Simulation summary

Formula & Symmetry & Theory & Remark & top zone-centre optical mode [cm^-1] \\
\hline
L12 YPt3 & Pm-3m & rev-vdW-DF2 & without LO-TO splitting & 200 \\
Ta₅AgIn₄ & #123 & PET-OMat-S (machine-learned potential) & without LO-TO splitting & 174 \\
Tl₂YBiS₄ & #10 & PET-OMAD-S (machine-learned potential) & without LO-TO splitting & 259 \\
SrTl₂MoWO₈ & #160 & PET-OMAD-S (machine-learned potential) & without LO-TO splitting & 933 \\